First-principles data

harmonic transition-state theory on RPBE//rev-vdW-DF2 predicts that Ta(NH3)Cl4* decomposition to TaCl4* and NH3* over the N-terminated (10-11) facet of epsilon-TaN has a log10 of the forward rate constant in s⁻¹ (200 °C) of 4.6, a log10 of the forward rate constant in s⁻¹ (300 °C) of 6.1, a log10 of the forward rate constant in s⁻¹ (400 °C) of 7.3 and a log10 of the backward rate constant in s⁻¹ (300 °C, per site at unit coverages) of -1.1.
RPBE//r²SCAN+rVV10 gives the etch step (*Si)2(*SiH)GeH + Cl2(g) → (*Si)(*SiH)GeHCl + *SiCl (Cl2 breaking the Ge-Si back bond) on Si0.5Ge0.5(100)-(2×1), with one H on each dimer atom (four-coordinate germanium site, initial bond distances 1.54 Å to hydrogen and 2.40, 2.41 and 2.44 Å to silicon, 1.22 nm² cell) (remark: not checked against measurements; one random arrangement of the alloy) an adsorption energy before reaction (negative if bound) of 0.07 eV and a reaction energy (from the separated reactants to the product, at the best site found) of -1.11 eV.
r²SCAN+rVV10 predicts that the reaction O-H* + O-SiH(NMe2)2* → (O)2SiH(NMe2)* + HNMe2 (later ligand exchange; following O-H* + SiH(NMe2)3 → O-SiH(NMe2)2* + HNMe2; the grafted Si is bonded to one O of the surface) on amorphous InGaZnO4 with a surface OH concentration of 6.9 per nm² (1.16 nm² supercell) (remark: may be largely strain; one patch of a glass that a learned potential made) has a zero-point correction to the reaction energy (to the separated products) of -0.04 eV.
RPBE on rescaled r²SCAN geometries gives F trapped at a vacancy of Ni in Ni3Si [Pm-3m, cubic] (remark: not checked against measurements) a log10 of the vacancies per host atom needed to trap half of the F (100 °C) of -29.9, a log10 of the vacancies per host atom needed to trap half of the F (400 °C) of -17.1 and a log10 of the vacancies per host atom needed to trap half of the F (800 °C) of -11.1.